DFT results

CoNi3 (space group P4/mmm), (110) facet, 6.9 Å film by PBEsol -> WF 4.95 eV
ZrTiNbN3 (space group C2/c), (010) facet, 9.3 Å film by HSE12s -> WF 2.82 eV
MnFe2Ni2 (space group R-3m), (0001) facet, 8.0 Å film by BEEF-vdW -> WF 4.67 eV
Zr6AlO (space group R-3), (11-20) facet, 12.5 Å film by HISS -> WF 3.67 eV
Hf2TaNi (space group P4/mmm), (110) facet, 8.8 Å film by LDA -> WF 3.72 eV
Zr3ZnO (space group Cmcm), (110) facet, 12.9 Å film by HSE03 -> WF 3.41 eV
ZrAuGa, (11-20) slab, about 9 Å thick, with Ag for the outermost Au by r2SCAN -> WF 4.43 eV
Au3InSbBi (space group P21/m), (001) facet, 8.8 Å film by LDA -> WF 4.63 eV
MnCoGe (space group P63/mmc), (10-10) surface, 3.5 Å film by PBEsol+SOC -> WF 4.88 eV
Y2ScCu3 (space group P4/mmm), (101) surface, 15.9 Å film by PBEsol -> WF 3.47 eV
HfTi2C (space group Cmmm), (100) facet, 4.6 Å film by LDA -> WF 4.16 eV
Zr2Rh2Ag (space group P4/mbm), (100) facet, 7.5 Å film by WC -> WF 3.70 eV
MoNi2 (space group P6/mmm), (11-20) surface, 10.1 Å film by r²SCAN+rVV10 -> WF 4.99 eV
WReS4, 2D sheet by r2SCAN -> WF 4.18 eV
RhCo (space group I41/amd), (001) facet, 12.9 Å film by BLYP -> WF 4.29 eV
Hf2ZrNbN4 (space group P-6m2), (11-20) surface, 4.6 Å film by HISS -> WF 3.96 eV
ZrIr2In (space group I4/mmm), (100) surface, 8.6 Å film by r²SCAN+D3(BJ)-ATM -> WF 4.17 eV
Mg6ZnIn2 (space group P-62m), (10-10) facet, 7.0 Å film by PBEsol -> WF 3.95 eV
Ti2TaGe6 (space group C222), (001) surface, 13.5 Å film by PBEsol -> WF 4.13 eV
CrRu3 (space group Pmmn), (001) facet, 13.8 Å film by HSE06 -> WF 4.67 eV
Zr2VC (space group P63/mmc), (10-10) surface, 11.1 Å film by PBEsol (remark: doubtful) -> WF 3.60 eV
Ta5Mo2, (0001) slab, about 13 Å thick ({111} on the underlying cubic axes), with V for the outermost Ta by MS0 (remark: doubtful) -> WF 3.79 eV
MgLaGa2Al (space group I-4m2), (100) facet, 8.6 Å film by PBEsol -> WF 3.92 eV
Ca3Pd (space group Pnma), (100) facet, 7.7 Å film by PBEsol -> WF 2.64 eV
AgCu3, (110) slab, about 8 Å thick ({100} on the underlying cubic axes), with Pt for the outermost Ag by SOGGA -> WF 4.91 eV
MgAgSn (space group I4/mmm), (110) facet, 6.8 Å film by PBEsol -> WF 4.11 eV
Nb2PtAl3 (space group P63/mmc), (10-10) facet, 4.5 Å film by PBEsol -> WF 4.21 eV
Nb2TiC3 (space group C2/m), (010) facet, 4.7 Å film by WC -> WF 3.98 eV
CeOs2Si2 (space group I4/mmm), (100) facet, 4.2 Å film by PBEsol -> WF 4.39 eV
Ba3Ga2Si4 (space group C2/m), (001) facet, 8.8 Å film by r2SCAN -> WF 3.45 eV
HfCo2P2 (space group P-3m1), (11-20) facet, 12.7 Å film by r2SCAN -> WF 4.46 eV
Ta5W4 (space group I4/mmm), (110) facet, 20.5 Å film by PBEsol -> WF 4.87 eV